DFT results

Task: estimate the r2SCAN meta-GGA result for Sc3RuC4 on c-BN(110).
Answer: specific interfacial energy 2.39 J m-2

Task: estimate the r2SCAN meta-GGA result for InP (110) contacted by W.
Answer: specific interfacial energy 1.81 J m-2

Q: What does r2SCAN meta-GGA give for 6H-SiC (0001) contacted by TiRu?
A: The specific interfacial energy is 2.19 J m-2.

Task: estimate the r2SCAN meta-GGA result for c-BN (001) contacted by OsB2.
Answer: specific interfacial energy 4.29 J m-2

Q: What does r2SCAN meta-GGA give for Si (110) contacted by GdSi, with segregated Cl?
A: The specific interfacial energy is 0.47 J m-2.

Q: What does r2SCAN meta-GGA give for AlN (0001) contacted by TiIr3?
A: The specific interfacial energy is 2.07 J m-2.

Q: What does r2SCAN meta-GGA give for β-Ga2O3 (-201) contacted by IrO2?
A: The specific interfacial energy is 1.25 J m-2.

Q: What does r2SCAN meta-GGA give for BeTe (001) contacted by CaAl2?
A: The specific interfacial energy is -0.40 J m-2.